DFT results

We ran rev-vdW-DF2 on O adatom on the Ru(0001) surface with an initial C$_2$H$_5$ areal density of 2.9 nm⁻² (surface cell area 1.02 nm²) (remark: the search may have missed a lower arrangement of the layer) and found that its net Bader charge on the adsorbate is -0.88 e, its work function change on adsorption is 0.05 eV and its highest harmonic wavenumber of the adsorbate is 460 cm-1.
When MoF5 adsorbed on Mo(110) precovered with 23.2 B per nm² (1.12 nm² cell) is calculated with rev-vdW-DF2 (remark: a ligand has nearly left the adsorbed molecule), the net Bader charge on the adsorbate is -1.02 e, the work function change on adsorption is 0.65 eV and the highest harmonic wavenumber of the adsorbate is 652 cm-1.